At the r2SCAN+rVV10 level, an isolated slab with 8 metal-atom layers built from bulk ferroelectric Pca21 Hf0.5Zr0.5O2 in the (101) orientation (c-axis polarization, Hf and Zr occupying alternate planes, 1×2 lateral cell, adsorbed OH⁻ on the positive face and H⁺ on the negative face, each at a coverage of 3 per 74 Å²) (remark: not checked against measurements) shows a mean bond length in cation plane 7 from the P+ surface of 2.131 angstrom and a mean bond length in cation plane 8 from the P+ surface of 2.075 angstrom.